{"compound": "Nb4MoCN4", "space_group": "P3m1", "method": "MGGAC", "density of states within about 0.4 eV of the Fermi energy [states/eV per atom]": 0.151}
{"compound": "MgZr2N", "space_group": "R3m", "system": "neutral O interstitial, 28-atom cell", "method": "r2SCAN+rVV10", "density of states within about 0.4 eV of the Fermi energy [states/eV per atom]": 0.532}